Simulation summary

Compound & Symmetry & Case & Functional & Remark & Impurity–vacancy binding energy (positive if attractive) [eV] \\
\hline
OsAl & Pm-3m & Ga migration by the vacancy mechanism, on Os's site, paired with a vacancy of Os & optB86b-vdW on r²SCAN geometries & not checked against measurements & 0.27 \\
ScAl & Pm-3m & Mn diffusion by exchange with a vacancy, on the Al sublattice, in a pair with one Al vacancy & RPBE on r²SCAN geometries & not checked against measurements & 0.01 \\
NbSi2 & P6222 & Co migration by the vacancy mechanism, on Nb's site, paired with a vacancy of Nb & PBEsol on r²SCAN geometries & not checked against measurements & 0.26 \\
Mo3Al & Pm-3n & Ni diffusion by exchange with a vacancy, on the Mo sublattice, in a pair with one Mo vacancy & optB86b-vdW on r²SCAN geometries & not checked against measurements & 0.53 \\
RuSi & Pm-3m & Sb migration by the vacancy mechanism, starting from Sb on Ru's site and a vacancy of Ru, whose lowest pair has Sb moved to Si's site & RPBE on r²SCAN geometries & not checked against measurements; may not be converged with the cell's size; the host rearranges differently round the pair and the lone vacancy & 0.62 \\
TiSi & Pnma & Ag migration by the vacancy mechanism, on Si's site, paired with a vacancy of Si, axes b < c < a & PBEsol on r²SCAN geometries & not checked against measurements & 0.03 \\
Ru2Al3 & I4/mmm & K diffusion by exchange with a vacancy, on the Ru sublattice, in a pair with one Ru vacancy & RPBE on r²SCAN geometries & not checked against measurements; may not be converged with the cell's size & 1.92 \\